Simulation summary

## amorphous In-Ga-Zn-O (In:Ga:Zn = 2:1:3), O atom (bonded to 3 In and 2 Zn at 2.09 to 2.38 Å), quenched structure 6, no defects
DFT-r2SCAN results
remark: such values missed their lab check; a learned potential made the glass
oxygen-17 quadrupolar coupling C_Q: -2.40 MHz
EFG asymmetry parameter η: 0.72